Task: estimate the rev-vdW-DF2 result for solid Ga2(CH2SiMe3)4(dmae)2 (CH2SiMe3 has SMILES C[Si](C)(C)[CH2-]) (hypothetical C2/c molecular crystal with 2 formula units in the primitive cell, packing taken from the In analog).
Answer: mean Ga-O bond length 2.024 Å, mean Ga-C bond length 1.994 Å, mean Ga-N bond length 2.558 Å, shortest intermolecular H-H contact 2.19 Å, shortest intermolecular C-H contact 2.82 Å and shortest intermolecular C-C contact 3.73 Å